Simulation summary

When an O vacancy with Mg in place of Hf beside it near the interface of amorphous HfO2 on amorphous In2O3 (in the amorphous In₂O₃, 0.6 Å away from interface 1) is calculated with TASK (remark: one site in one model; one charge is only metastable; the glass itself may hold the carrier; a nearby site is lower; a lower state of another sort isn't counted; the same calculation in HSE06 missed its lab check), the Et − Ev (0/-1), a-In₂O₃ is 2.50 eV and the Et − Ev (0/-2), a-In₂O₃ is 2.06 eV.